cadmium zinc tin nitride (CdZn2Sn3N6) (P21)
functional: r2SCAN+rVV10
density: 6.75 g/cm³
energy above competing phases: 38 meV/atom
cohesive energy: 3.70 eV/atom

ZnBeSe2 (Pmn21)
functional: r²SCAN
density: 4.86 g/cm³
cohesive energy: 3.45 eV/atom

SiS2 (C2/c)
functional: r2SCAN+rVV10
density: 2.20 g/cm³
cohesive energy: 4.41 eV/atom
lab value: SiS2 (Ibam): density = 2020 kg/m³ (298 K), cohesive energy = 4.21 eV per atom (heats of formation)

HgP6ON10 (C2/m)
functional: r2SCAN+rVV10
density: 4.57 g/cm³
energy above competing phases: -6 meV/atom
cohesive energy: 4.62 eV/atom

Y8CdMn7O24 (P-1)
functional: r2SCAN+U
density: 5.75 g/cm³
energy above competing phases: 21 meV/atom

B2Se3 (R32)
functional: r²SCAN
density: 2.65 g/cm³
energy above competing phases: 54 meV/atom
cohesive energy: 4.15 eV/atom

Al5O6(AsO4) (P2/m)
functional: r²SCAN
density: 3.43 g/cm³
energy above competing phases: 50 meV/atom
cohesive energy: 5.91 eV/atom

Ti2V2Mo6ZnGe3C8 (Aem2)
functional: r²SCAN
density: 7.42 g/cm³
energy above competing phases: 71 meV/atom
cohesive energy: 6.09 eV/atom
states at Fermi level: 0.32 per eV per atom

Cd11Zn4AlPTe15 (Cm)
functional: HSE06
density: 5.50 g/cm³
energy above competing phases: 45 meV/atom

thallium zirconium nitride (Tl3Zr6N4) (P-6m2)
functional: r²SCAN
density: 9.34 g/cm³
cohesive energy: 5.81 eV/atom
states at Fermi level: 0.549 per eV per atom

B20 PtAl
functional: r²SCAN
density: 12.70 g/cm³
energy above competing phases: -82 meV/atom
cohesive energy: 5.75 eV/atom
states at Fermi level: 0.14 per eV per atom
lab value: density = 12.8 g/cm³ (X-ray)

rubidium indium gallium telluride (Rb2InGaTe4) (I-42m)
functional: r2SCAN+rVV10
density: 5.16 g/cm³
energy above competing phases: 4 meV/atom
cohesive energy: 3.04 eV/atom

zinc tin telluride (Zn23SnTe24) (P-4m2)
functional: r2SCAN+rVV10
density: 5.64 g/cm³
energy above competing phases: 32 meV/atom
cohesive energy: 2.60 eV/atom

barium gallium nitride (Ba3GaN3) (P21/c)
functional: r2SCAN+rVV10
density: 6.31 g/cm³
energy above competing phases: 19 meV/atom
cohesive energy: 4.18 eV/atom

cadmium zinc beryllium sulfide (CdZn2BeS4) (Pmn21)
functional: r²SCAN
density: 4.08 g/cm³
energy above competing phases: 16 meV/atom
cohesive energy: 3.44 eV/atom

lithium calcium molybdenum oxide (Li4CaMo3O12) (P2/c)
functional: r²SCAN
density: 4.22 g/cm³
energy above competing phases: 56 meV/atom
cohesive energy: 5.36 eV/atom